Simulation summary

crystal, space group, system, theory, remark, result
cubic Al3Sc (scandium trialuminide), Pm-3m, "isolated 4.01 nm thick (111) slab, thickness 17 ML, temperature 300 K, current direction [10-1], resolved by atomic-sphere weights", DFT (r2SCAN), -, "layer-resolved ballistic conductance fraction (layer 7 from the top, mixed Al–Sc plane) 6.0 %; layer-resolved ballistic conductance fraction (layer 8 from the top, mixed Al–Sc plane) 6.4 %; layer-resolved ballistic conductance fraction (layer 9 from the top, mixed Al–Sc plane) 6.5 %"
CoAl, Pm-3m, "free-standing 1.22 nm thick (111) film, 15 atomic layers, both faces Al-terminated, 300 K, current along [10-1], by projection on atomic spheres", DFT (PBEsol), -, fraction of the ballistic conductance carried by layer 7 from the top (Al) 0.5 %; fraction of the ballistic conductance carried by layer 8 from the top (Co) 8.6 %
orthorhombic NiSi (nickel monosilicide), Pnma, "isolated 0.67 nm thick (010) slab, 4 layers of atoms, upper face decorated with ordered hydrogen adatoms (3.5 nm⁻²), J ∥ [100], T = 300 K, decomposed by projected weight in spheres around the atoms", DFT (r2SCAN), -, "ballistic conductance fraction on the H adatoms 0.2 %; layer-resolved ballistic conductance fraction (layer 1 from the top, mixed Ni–Si plane) 24.1 %; layer-resolved ballistic conductance fraction (layer 2 from the top, mixed Ni–Si plane) 21.9 %; layer-resolved ballistic conductance fraction (layer 3 from the top, mixed Ni–Si plane) 23.4 %; layer-resolved ballistic conductance fraction (layer 4 from the top, mixed Ni–Si plane) 30.3 %"
TiN, Fm-3m, "free-standing 0.64 nm thick (100) film, 3 atomic layers, with 5.6 H atoms/nm² adsorbed in an ordered layer on the top face, 300 K, current along [011], by projection on atomic spheres", DFT (r2SCAN), the adsorbed layer is unstable against desorbing as molecules, "ballistic conductance fraction on the H adatoms 0.0 %; layer-resolved ballistic conductance fraction (layer 1 from the top, mixed Ti–N plane) 21.2 %; layer-resolved ballistic conductance fraction (layer 2 from the top, mixed Ti–N plane) 41.4 %; layer-resolved ballistic conductance fraction (layer 3 from the top, mixed Ti–N plane) 37.4 %"
orthorhombic RhSi (rhodium silicide), Pnma, "isolated 0.64 nm thick (001) slab, conduction along [010] at 300 K, partitioned by atomic-sphere projection weights, slab of 8 atomic layers cleaved to leave Si 0.93 Å above the underlying Rh plane on each face", DFT (r2SCAN), -, fraction of the ballistic conductance carried by layer 1 from the top (Si) 7.4 %; fraction of the ballistic conductance carried by layer 2 from the top (Rh) 21.0 %; fraction of the ballistic conductance carried by layer 3 from the top (Rh) 17.5 %; fraction of the ballistic conductance carried by layer 4 from the top (Si) 4.1 %
cubic CoSi (cobalt monosilicide), P2_13, "isolated 0.62 nm thick (110) slab, T = 300 K, J ∥ [001], thickness 12 atomic layers, Si outermost on both faces, cuts 0.58 Å above the Co/Si layer beneath, resolved by atomic-sphere projection weights", DFT (r2SCAN), "magnetic here, unlike the bulk, perhaps spuriously; functionals differ widely on its moments", "fraction of the ballistic conductance carried by layer 1 from the top (Si) 3.8 %; layer-resolved ballistic conductance fraction (layer 2 from the top, mixed Co–Si plane) 17.3 %; fraction of the ballistic conductance carried by layer 3 from the top (Co) 5.8 %; fraction of the ballistic conductance carried by layer 4 from the top (Co) 10.3 %; layer-resolved ballistic conductance fraction (layer 5 from the top, mixed Co–Si plane) 9.8 %; fraction of the ballistic conductance carried by layer 6 from the top (Si) 1.2 %"
CuAl2, I4/mcm, "free-standing 1.72 nm diameter [001] nanowire, 78 atoms per repeat, as Al52Cu26, 300 K, current along the wire, by projection on atomic spheres", DFT (r2SCAN), the k-mesh may miscount a channel, relative contribution of under-coordinated atoms to the ballistic conductance 42.0 %
hexagonal Ru (ruthenium metal), P6_3/mmc, "isolated 1.71 nm thick (0001) slab, 8 layers of atoms, upper face decorated with ordered fluorine adatoms (7.9 nm⁻²), J ∥ [11-20], T = 300 K, decomposed by projected weight in spheres around the atoms", DFT (r2SCAN), -, ballistic conductance fraction on the F adatoms 0.8 %; fraction of the ballistic conductance carried by layer 1 from the top 15.4 %; fraction of the ballistic conductance carried by layer 2 from the top 9.3 %; fraction of the ballistic conductance carried by layer 3 from the top 10.6 %; fraction of the ballistic conductance carried by layer 4 from the top 12.2 %; fraction of the ballistic conductance carried by layer 5 from the top 11.6 %
cubic CoSi2 (cobalt disilicide), Fm-3m, "isolated 3.99 nm thick (111) slab, conduction along [10-1] at 300 K, partitioned by atomic-sphere projection weights, slab of 39 atomic layers cleaved to leave Si 0.77 Å above the underlying Co plane on each face", DFT (r2SCAN), -, fraction of the ballistic conductance carried by layer 19 from the top (Si) 0.8 %; fraction of the ballistic conductance carried by layer 20 from the top (Co) 5.7 %
cubic Cu (copper), Fm-3m, "isolated 0.62 nm thick (111) slab, 3 layers of atoms, upper face decorated with ordered oxygen adatoms (9 nm⁻²), J ∥ [10-1], T = 300 K, decomposed by projected weight in spheres around the atoms", DFT (r2SCAN), "magnetic here, unlike the bulk, perhaps spuriously; functionals differ widely on its moments", ballistic conductance fraction on the O adatoms 8.1 %; fraction of the ballistic conductance carried by layer 1 from the top 24.3 %; fraction of the ballistic conductance carried by layer 2 from the top 32.2 %; fraction of the ballistic conductance carried by layer 3 from the top 35.4 %
cubic NiSi2 (nickel disilicide), Fm-3m, "isolated 1.55 nm thick (111) slab, conduction along [10-1] at 300 K, partitioned by atomic-sphere projection weights, slab of 15 atomic layers cleaved to leave Si 0.78 Å above the underlying Ni plane on each face", DFT (r2SCAN), -, fraction of the ballistic conductance carried by layer 1 from the top (Si) 5.9 %; fraction of the ballistic conductance carried by layer 2 from the top (Ni) 13.9 %; fraction of the ballistic conductance carried by layer 3 from the top (Si) 2.3 %; fraction of the ballistic conductance carried by layer 4 from the top (Si) 2.9 %; fraction of the ballistic conductance carried by layer 5 from the top (Ni) 11.5 %; fraction of the ballistic conductance carried by layer 6 from the top (Si) 3.4 %
Ir, Fm-3m, "free-standing 0.77 nm thick (100) film, 4 atomic layers, with 6.7 H atoms/nm² adsorbed in an ordered layer on the top face, 300 K, current along [011], by projection on atomic spheres", DFT (r2SCAN), -, ballistic conductance fraction on the H adatoms 0.1 %; fraction of the ballistic conductance carried by layer 1 from the top 28.3 %; fraction of the ballistic conductance carried by layer 2 from the top 19.7 %; fraction of the ballistic conductance carried by layer 3 from the top 21.0 %; fraction of the ballistic conductance carried by layer 4 from the top 30.9 %